Computed values

tetragonal ordered WVGe1.5Si2.5 (P4mm, No. 99); SevenNet-l3i5 (machine-learned potential); second-order elastic constant C44: 106.6 GPa; Poisson's ratio (Hill): 0.327; polycrystalline longitudinal sound velocity: 6.357 km/s; vt (polycrystal): 3.224 km/s; θD^el: 448.5 K
trigonal CsNaPbF6 (P312, No. 149); SevenNet-l3i5 (machine-learned potential); second-order elastic constant C44: 8.88 GPa; Poisson's ratio (Hill): 0.286; polycrystalline longitudinal sound velocity: 2.592 km/s; vt (polycrystal): 1.419 km/s; θD^el: 166.9 K
Y2Cl3I3 (P-6); r2SCAN meta-GGA (remark: doubtful: it relaxed to a cell whose proportions differ from the given one's by over 8%); second-order elastic constant C44: 12.37 GPa
tetragonal Rb2KTcO4 (I-4, No. 82); MACE-MPA-0 (machine-learned potential); second-order elastic constant C44: 6.86 GPa; Poisson's ratio (Hill): 0.361; polycrystalline longitudinal sound velocity: 3.187 km/s; vt (polycrystal): 1.487 km/s; θD^el: 179.2 K
trigonal InGa5P3Bi3 (P3m1, No. 156); MACE-MPA-0 (machine-learned potential); second-order elastic constant C44: 13.42 GPa; Poisson's ratio (Hill): 0.355; polycrystalline longitudinal sound velocity: 3.184 km/s; vt (polycrystal): 1.508 km/s; θD^el: 166.9 K
tetragonal YMo2Al4 (I4/mmm, No. 139); MACE-MPA-0 (machine-learned potential); second-order elastic constant C44: 53.94 GPa; Poisson's ratio (Hill): 0.274; polycrystalline longitudinal sound velocity: 6.472 km/s; vt (polycrystal): 3.612 km/s; θD^el: 460.4 K
tetragonal SrZrAu2 (P4/mmm, No. 123); PET-OMat-S (machine-learned potential); second-order elastic constant C44: 21.89 GPa; Poisson's ratio (Hill): 0.334; polycrystalline longitudinal sound velocity: 3.112 km/s; vt (polycrystal): 1.554 km/s; θD^el: 180.1 K
trigonal Cu3Ir4Si2 (P-3m1, No. 164); MACE-MPA-0 (machine-learned potential); second-order elastic constant C44: 78.61 GPa; Poisson's ratio (Hill): 0.354; polycrystalline longitudinal sound velocity: 4.929 km/s; vt (polycrystal): 2.340 km/s; θD^el: 334.2 K
rhombohedral KGeBi (R3m, No. 160); PET-OMat-S (machine-learned potential); second-order elastic constant C44: 10.84 GPa; Poisson's ratio (Hill): 0.257; polycrystalline longitudinal sound velocity: 2.731 km/s; vt (polycrystal): 1.562 km/s; θD^el: 157.0 K
tetragonal CsNa2CuO2 (I4/mmm, No. 139); SevenNet-l3i5 (machine-learned potential); second-order elastic constant C44: 2.77 GPa; Poisson's ratio (Hill): 0.378
tetragonal Y4Ru3In (P4/mmm, No. 123); PET-OMat-S (machine-learned potential); second-order elastic constant C44: 37.39 GPa; Poisson's ratio (Hill): 0.322; polycrystalline longitudinal sound velocity: 4.386 km/s; vt (polycrystal): 2.248 km/s; θD^el: 270.2 K
trigonal CsYCdI6 (P312, No. 149); PET-OMAD-S+D3(BJ) (machine-learned potential) (remark: doubtful: it relaxed to a cell whose proportions differ from the given one's by over 8%); second-order elastic constant C44: 4.22 GPa; Poisson's ratio (Hill): 0.398; polycrystalline longitudinal sound velocity: 2.022 km/s; vt (polycrystal): 0.832 km/s; θD^el: 80.07 K
CuBS2 (I-42d); PET-OMAD-S (machine-learned potential); second-order elastic constant C44: 79.33 GPa; ω_max(Γ) of the simulation cell: 651.2 cm⁻¹; Poisson's ratio (Hill): 0.278; polycrystalline longitudinal sound velocity: 7.027 km/s; vt (polycrystal): 3.898 km/s; θD^el: 539.5 K
hexagonal NaIr3B (P6/mmm, No. 191); PET-OMAD-S (machine-learned potential); second-order elastic constant C44: 6.38 GPa; Poisson's ratio (Hill): 0.415
ScZrBi (I4/mmm); PET-OMAD-S (machine-learned potential); second-order elastic constant C44: 32.18 GPa; Poisson's ratio (Hill): 0.303; polycrystalline longitudinal sound velocity: 3.926 km/s; vt (polycrystal): 2.086 km/s; θD^el: 242.6 K
TiV2Cr (P4/mmm); MACE-MPA-0 (machine-learned potential) (remark: doubtful: the cell is unstable against strain in DFT); second-order elastic constant C44: 16.60 GPa; Poisson's ratio (Hill): 0.388; polycrystalline longitudinal sound velocity: 5.499 km/s; vt (polycrystal): 2.356 km/s; θD^el: 331.4 K